DFT results

Sc3TiGa12 [P4/mmm] | DFT-r2SCAN | Ga–Ga nearest-neighbor distance: 2.80 Å | shortest Ti–Ga distance: 2.80 Å | shortest Sc–Ga distance: 2.86 Å
orthorhombic Y4BTe3 [No. 65] | r2SCAN+rVV10 | shortest Y–B distance: 2.61 Å | shortest Y–Te distance: 3.01 Å
C4H12BN [P-1] | r2SCAN+rVV10 | shortest H–N distance: 1.02 Å | shortest C–H distance: 1.09 Å | shortest H–B distance: 1.22 Å
monoclinic ZrPt2Zn2 [No. 11] | DFT-r2SCAN | Zn–Zn nearest-neighbor distance: 2.59 Å | shortest Zr–Pt distance: 2.65 Å | shortest Pt–Zn distance: 2.68 Å